Simulation summary

| formula | space group | functional | computed onset above band gap [eV] | onset of direct absorption at 10 per μm [eV] | direct absorption at 589 nm [per μm] | efficiency of an ideal solar cell 0.5 μm thick by direct absorption [%] |
|---|---|---|---|---|---|---|
| PbMgSn2Br8 | P2/m | r²SCAN shifted to the HSE06 gap + spin-orbit coupling | 0.05 | 3.06 | 0.00 | 8.3 |
| F7 Ir1 Y1 | P21/c | r²SCAN shifted to the HSE06 gap | 0.00 | 2.27 | 0.00 | 8.9 |
| Al1 Mg1 Np1 O6 | P-31c | r²SCAN shifted to the HSE06 gap | 0.18 | 3.80 | 0.00 | 6.9 |
| α-HgS | - | r²SCAN+rVV10 shifted to the HSE06 gap | 0.36 | 3.43 | 0.00 | 10.7 |
| C12H13Cl3N4O | P-1 | r²SCAN+rVV10 shifted to the HSE06 gap | 0.22 | 2.81 | 0.00 | 5.5 |
| S1 Se3 Sn2 | Pmn21 | r²SCAN+rVV10 shifted to the HSE06 gap | 0.68 | 2.33 | 3.8 | 16.3 |
| Mn1 O6 Sr2 Ti1 | P4/mmm | r²SCAN+U shifted to the HSE06 gap | 0.49 | 3.26 | 0.00 | 5.5 |
| Ge1 S2 Sr1 | Pm | r²SCAN shifted to the HSE06 gap | 0.01 | 2.17 | 9.2 | 32.3 |
| K2 S1 Te2 Zn2 | C2/m | r²SCAN+rVV10 shifted to the HSE06 gap | 0.25 | 3.49 | 0.00 | 7.8 |
| La1 O3 Rh1 | Cmcm | r²SCAN shifted to the HSE06 gap | 0.22 | 3.44 | 0.00 | 8.0 |
| Br2 Pb3 Se2 | C2/m | r²SCAN shifted to the HSE06 gap + spin-orbit coupling | 0.06 | 1.97 | 17 | 31.3 |
| Cs3 F6 Nb1 | P-1 | r²SCAN shifted to the HSE06 gap | 1.87 | 8.57 | 0.00 | 1.2 |